First-principles data

DD-PBE0 on HSE06 geometries run on rutile TiO2 (P42/mnm), vacant O site, charge 0, spin 1, about C1 symmetry, nucleus: O with 3 Ti at 1.87 to 2.03 Å, 2.03 Å from the atom with the most spin, the lower in isotropic coupling's size of 2 such (remark: the sign means little, as η is near 1) finished: electric quadrupole interaction constant eQV_zz/h of O-17 = -1.21 MHz
DD-PBE0 on HSE06 geometries run on ordered Hf0.5Zr0.5O2 (Pc), N in an interstitial position, polar orthorhombic phase, Hf and Zr in alternate (001) planes, charge -2, spin 1/2, about C1 symmetry, nucleus: O with 1 N at 2.05 Å, 3 Zr at 2.12 to 2.75 Å and 1 Hf at 2.14 Å, part of the defect, 2.05 Å from the atom with the most spin (remark: this charge is never the stable one; the sign means little, as η is near 1) finished: electric quadrupole interaction constant eQV_zz/h of O-17 = -2.87 MHz
r²SCAN on HSE06 geometries run on alpha-quartz SiO2 (P3221), B on Si's site next to interstitial H, charge +1, spin 1/2, about C1 symmetry, nucleus: O with 1 B at 1.37 Å and 1 Si at 1.63 Å, 2.38 Å from the atom with the most spin (remark: HSE06, which gave the structure, may spread the hole too far) finished: electric quadrupole interaction constant eQV_zz/h of O-17 = -6.03 MHz, integrated spin magnetization in the atom's Voronoi volume = 0.043 electrons
r²SCAN on HSE06 geometries run on monoclinic HfO2, Si–C complex (Si_Hf–C_O), charge +3, spin 1/2, on the O site with 3 Hf at a mean 2.08 Å, about C1 symmetry, nucleus: O with 1 Si at 1.75 Å and 3 Hf at 2.20 to 2.42 Å, 2.62 Å from the atom with the most spin finished: electric quadrupole interaction constant eQV_zz/h of O-17 = -2.57 MHz, integrated spin magnetization in the atom's Voronoi volume = 0.018 electrons
r²SCAN on HSE06 geometries run on α-Al2O3 (R-3c), As replacing Al, charge -1, spin 1/2, about C3 symmetry, nucleus: O with 4 Al at 1.87 to 1.99 Å, 2.9 Å from the atom with the most spin, mean of 3 alike finished: electric quadrupole interaction constant eQV_zz/h of O-17 = 2.19 MHz, integrated spin magnetization in the atom's Voronoi volume = 0.036 electrons
PBEsol on HSE06 geometries run on beta-Ga2O3, vacancy–F complex (Va_Ga–F_O), charge 0, spin 1, on the Ga site with 4 O at a mean 1.84 Å and the O site with 3 Ga at a mean 1.91 Å, about C1 symmetry, nucleus: O with 3 Ga at 1.87 to 2.01 Å, 3.18 Å from the atom with the most spin (remark: the sign means little, as η is near 1) finished: electric quadrupole interaction constant eQV_zz/h of O-17 = -4.07 MHz
r²SCAN on HSE06 geometries run on ZrSiO4 (I41/amd), N on O's site, charge 0, spin 1/2, about Cs symmetry, nucleus: O with 1 Si at 1.63 Å and 2 Zr at 2.13 to 2.27 Å, 3.07 Å from the atom with the most spin, mean of 2 alike finished: electric quadrupole interaction constant eQV_zz/h of O-17 = -2.49 MHz, integrated spin magnetization in the atom's Voronoi volume = 0.010 electrons
r²SCAN on HSE06 geometries run on bixbyite In2O3, vacancy–Mg complex (Va_In–Mg_In), charge -1, spin 1/2, on the In site with 6 O at a mean 2.18 Å and the In site with 6 O at a mean 2.19 Å, about C1 symmetry, nucleus: O with 1 Mg at 2.15 Å and 3 In at 2.17 to 2.20 Å, 2.78 Å from the atom with the most spin finished: electric quadrupole interaction constant eQV_zz/h of O-17 = 1.84 MHz, integrated spin magnetization in the atom's Voronoi volume = 0.021 electrons
r²SCAN on HSE06 geometries run on monoclinic ZrO2 (P21/c), Fe replacing Zr, charge 0, spin 2, about C1 symmetry, nucleus: O with 1 Fe at 2.03 Å and 2 Zr at 2.08 to 2.14 Å, 2.03 Å from the atom with the most spin (remark: the ground state is unsure) finished: electric quadrupole interaction constant eQV_zz/h of O-17 = -2.61 MHz, integrated spin magnetization in the atom's Voronoi volume = 0.180 electrons
r²SCAN on HSE06 geometries run on InGaZnO4 (P2/m), Co on Ga's site, Ga and Zn ordered in rows, charge +1, spin 3/2, about Cs symmetry, nucleus: O with 1 Ga at 1.93 Å, 1 Co at 1.96 Å and 2 Zn at 2.03 Å, 1.96 Å from the atom with the most spin (remark: the ground state is unsure) finished: electric quadrupole interaction constant eQV_zz/h of O-17 = -3.09 MHz, integrated spin magnetization in the atom's Voronoi volume = -0.058 electrons
DD-PBE0 on HSE06 geometries run on argutite (GeO2), vacant Ge site, charge -2, spin 1, about Ci symmetry, nucleus: O with 2 Ge at 1.77 to 1.78 Å, 2.77 Å from the atom with the most spin, mean of 2 alike (remark: the sign means little, as η is near 1) finished: electric quadrupole interaction constant eQV_zz/h of O-17 = -6.89 MHz
r²SCAN on HSE06 geometries run on zincite (ZnO), Zn–N complex (Zn_i–N_O), charge +2, spin 1/2, about C1 symmetry, nucleus: O with 4 Zn at 1.92 to 2.02 Å, 3.22 Å from the atom with the most spin finished: electric quadrupole interaction constant eQV_zz/h of O-17 = -1.05 MHz, integrated spin magnetization in the atom's Voronoi volume = 0.045 electrons
r²SCAN on HSE06 geometries run on cubic Y2O3, vacant Y site, charge +1, spin 1, on the Y site with 6 O at a mean 2.28 Å, about C1 symmetry, nucleus: O with 3 Y at 2.28 to 2.40 Å, with the most spin (remark: the state is in doubt) finished: electric quadrupole interaction constant eQV_zz/h of O-17 = -14.3 MHz, integrated spin magnetization in the atom's Voronoi volume = 0.781 electrons
r²SCAN on HSE06 geometries run on HfSiO4 (I41/amd), Si on Hf's site, charge +1, spin 1/2, about C1 symmetry, nucleus: O with 1 Si at 1.63 Å and 2 Hf at 2.13 to 2.24 Å, 2.65 Å from the atom with the most spin (remark: a lower, rearranged state exists) finished: electric quadrupole interaction constant eQV_zz/h of O-17 = -2.43 MHz, integrated spin magnetization in the atom's Voronoi volume = 0.043 electrons
r²SCAN on HSE06 geometries run on MgO (Fm-3m), vacant Mg site, charge +2, spin 2, about D4h symmetry, nucleus: O with 6 Mg at 2.06 to 2.14 Å, 2.95 Å from the atom with the most spin, mean of 8 alike (remark: HSE06, which gave the structure, may spread the hole too far) finished: electric quadrupole interaction constant eQV_zz/h of O-17 = -0.71 MHz, integrated spin magnetization in the atom's Voronoi volume = 0.037 electrons
r²SCAN on HSE06 geometries run on Si2N2O (Cmc21), B on Si's site, charge 0, spin 1/2, about C1 symmetry, nucleus: O with 2 Si at 1.61 to 1.64 Å, 2.73 Å from the atom with the most spin finished: electric quadrupole interaction constant eQV_zz/h of O-17 = -5.13 MHz, integrated spin magnetization in the atom's Voronoi volume = 0.020 electrons
r²SCAN on HSE06 geometries run on wurtzite GaN (P63mc), O in an interstitial position, charge -1, spin 1/2, about Cs symmetry, nucleus: O with 3 Ga at 1.80 to 2.11 Å, part of the defect, 2.1 Å from the atom with the most spin (remark: this charge is never the stable one; the sign means little, as η is near 1) finished: electric quadrupole interaction constant eQV_zz/h of O-17 = 2.53 MHz